DFT results

PBEsol predicts that a neutral C interstitial in TaWMoN3 [P3m1] (24-atom cell) has a largest shift of a host atom of 0.537 Å.